[transition-state theory on r2SCAN+rVV10] clean copper (111) surface, reaction Ru(tmm)(CO)3 → Ru(CO)3* + tmm* (Ru(tmm)(CO)3 = tricarbonyl(trimethylenemethane)ruthenium) at a full inhibitor layer of 2,2,6,6-tetramethyl-3,5-heptanedione (enol) (bound by Hthd → C11H19O2* + ½ H2; 1.3 per nm²), 1.48 nm² periodic slab, gas held at 10 Pa (remark: not checked against measurements; a higher saddle may lie on the way; from a constrained structure, not a true saddle; the inhibitors move aside, over an unknown barrier; the top may be a constrained point on the way into the layer; with estimated vibrations): Arrhenius activation energy of the reaction from the adsorbed state (250 °C) = 0.47 eV, log10 of the rate constant of the reaction from the adsorbed state in s⁻¹ (250 °C) = 8.5, log10 of the reverse rate constant in s⁻¹ (250 °C) = 1.4, log10 of the forward rate per site in s⁻¹, ignoring the reverse reaction (250 °C) = 1.3
[transition-state theory on r2SCAN+rVV10] a-SiO2 with an OH site density of 4.1 sites/nm², reaction O-H* + Si(NCO)4 → O-Si(NCO)3* + HNCO at a full inhibitor layer of (dimethylamino)trimethylsilane (bound by SiMe3(NMe2) + H* → SiC3H9* + C2H7N; 2.8 per nm²), less one molecule per cell,, 1.45 nm² periodic slab, gas held at 10 Pa (remark: not checked against measurements; one patch of a glass that a learned potential made; the slab has a lower form; with estimated vibrations): Arrhenius activation energy of the reaction from the adsorbed state (250 °C) = 1.52 eV, log10 of the prefactor of the reaction from the adsorbed state in s⁻¹ (250 °C) = 11.1, log10 of the rate constant of the reaction from the adsorbed state in s⁻¹ (250 °C) = -3.5, log10 of the reverse rate constant in s⁻¹ (250 °C) = -2.1, log10 of the reaction probability per collision (250 °C) = -13.5
[transition-state theory on r2SCAN+rVV10] pristine (100) surface of TiN, reaction [C6H6N]* + AlHMe2 → Me* + [C6H6N]AlHMe* (AlHMe2 = hydridodimethylaluminium) at a full inhibitor layer of aniline (bound by aniline → C6H6N* + ½ H2; 4.5 per nm²), less one molecule per cell,, 1.78 nm² periodic slab, gas held at 10 Pa (remark: not checked against measurements; a lower path may exist; from a constrained structure, not a true saddle; its electronic state is in doubt; the top may be a constrained point on the way into the layer; the top of the way in, as none of the reaction's own was located; with estimated vibrations): Arrhenius activation energy of the reaction from the adsorbed state (250 °C) = 1.87 eV, log10 of the prefactor of the reaction from the adsorbed state in s⁻¹ (250 °C) = 16.1, log10 of the rate constant of the reaction from the adsorbed state in s⁻¹ (250 °C) = -1.9, log10 of the forward rate per site in s⁻¹, ignoring the reverse reaction (250 °C) = -1.9
[transition-state theory on rev-vdW-DF2//r2SCAN+rVV10] amorphous HfO2 with 6.7 OH per nm², reaction O-H* + HfCl4 → O-HfCl3* + HCl at a full inhibitor layer of 1,2-ethanedithiol (bound by ethanedithiol + OH* → C2H5S2* + H2O; 3.3 per nm²), less one molecule per cell,, 1.19 nm² cell, gas at 10 Pa (remark: not checked against measurements; an unconfirmed saddle; one patch of a glass that a learned potential made; with estimated vibrations): Arrhenius activation energy of the reaction from the adsorbed state (250 °C) = 0.86 eV, log10 of the rate constant of the reaction from the adsorbed state in s⁻¹ (250 °C) = 4.8, log10 of the reaction probability per collision (250 °C) = -2.4
[transition-state theory on HSE06-D3(BJ)//r2SCAN+rVV10] hydroxylated rutile SnO2(110), with 4.7 terminal OH and 4.7 bridging OH per nm², reaction O-H* + Ru(EtCp)2 → O-Ru(EtCp)* + EtCpH (Ru(EtCp)2 = bis(ethylcyclopentadienyl)ruthenium) at a full inhibitor layer of (dimethylamino)trimethylsilane (bound by SiMe3(NMe2) + H* → SiC3H9* + C2H7N; 2.3 per nm²), 1.29 nm² cell, gas at 10 Pa (remark: not checked against measurements; from a constrained structure, not a true saddle; its electronic state is in doubt; sensitive to the slab's thickness; with estimated vibrations): Arrhenius activation energy of the reaction from the adsorbed state (250 °C) = 6.44 eV, log10 of the rate constant of the reaction from the adsorbed state in s⁻¹ (250 °C) = -47.7, log10 of the reaction probability per collision (250 °C) = -61.6
[transition-state theory on r2SCAN+rVV10] clean tungsten (110) surface, reaction Y(MeCp)3 → C18H20Y* + H* (by C-H scission; Y(MeCp)3 = tris(methylcyclopentadienyl)yttrium) at a full inhibitor layer of aniline (bound by aniline → C6H6N* + ½ H2; 2.7 per nm²), less one molecule per cell,, 1.48 nm² periodic slab, gas held at 10 Pa (remark: not checked against measurements; an unconfirmed saddle; with estimated vibrations): Arrhenius activation energy of the reaction from the adsorbed state (250 °C) = 0.61 eV, log10 of the prefactor of the reaction from the adsorbed state in s⁻¹ (250 °C) = 13.1, log10 of the rate constant of the reaction from the adsorbed state in s⁻¹ (250 °C) = 7.2, log10 of the reverse rate constant in s⁻¹ (250 °C) = 4.8, log10 of the reaction probability per collision (250 °C) = 0.0
[transition-state theory on HSE06-D3(BJ)//r2SCAN+rVV10] amorphous TiO2 at an OH density of 4.1 per nm² on which Ru(dmpd)2 has reacted with a surface O-H* to give O-Ru(dmpd)* and Hdmpd, reaction Ru(dmpd)* + H2 → RuH(dmpd)* + H* (with that H on an atom that held the fragment), 1.46 nm² periodic slab, gas held at 10 Pa (remark: not checked against measurements; one patch of a glass that a learned potential made; the precursor's own reaction is doubtful): Arrhenius activation energy of the reaction from the adsorbed state (250 °C) = 0.55 eV, log10 of the rate constant of the reaction from the adsorbed state in s⁻¹ (250 °C) = 7.4, log10 of the reverse rate constant in s⁻¹ (250 °C) = 7.0, log10 of the forward rate per site in s⁻¹, ignoring the reverse reaction (250 °C) = 1.5
[transition-state theory on optB88-vdW//r2SCAN+rVV10] clean ruthenium (10-10) surface, reaction MoO2Cl2 → MoO2Cl* + Cl* at a full inhibitor layer of aniline (bound by aniline → C6H6N* + ½ H2; 3.3 per nm²), less one molecule per cell,, 0.92 nm² periodic slab, gas held at 10 Pa (remark: not checked against measurements; from a constrained structure, not a true saddle; its electronic state is in doubt; r2SCAN+rVV10's magnetism here may be an artefact; with estimated vibrations): Arrhenius activation energy of the reaction from the adsorbed state (400 °C) = 0.60 eV, log10 of the rate constant of the reaction from the adsorbed state in s⁻¹ (400 °C) = 8.7, log10 of the reverse rate constant in s⁻¹ (400 °C) = 12.3, log10 of the forward rate per site in s⁻¹, ignoring the reverse reaction (400 °C) = 4.2
[transition-state theory on rev-vdW-DF2//r2SCAN+rVV10] OH-terminated wz-CoO(0001), 5.7 bridge-bonded OH per nm², a model for cobalt's native oxide, reaction [C2H5O]* + Hf(NMe2)4 → NMe2* + [C2H5O]Hf(NMe2)3 (Hf(NMe2)4 = tetrakis(dimethylamido)hafnium) at a full inhibitor layer of ethanol (bound by EtOH + OH* → C2H5O* + H2O; 5.7 per nm²), less one molecule per cell,, 1.40 nm² periodic slab, gas held at 10 Pa (remark: not checked against measurements; from a constrained structure, not a true saddle; this method nearly closes the oxide's gap; with estimated vibrations): Arrhenius activation energy of the reaction from the adsorbed state (250 °C) = 1.30 eV, log10 of the rate constant of the reaction from the adsorbed state in s⁻¹ (250 °C) = -2.6, log10 of the reaction probability per collision (250 °C) = -17.4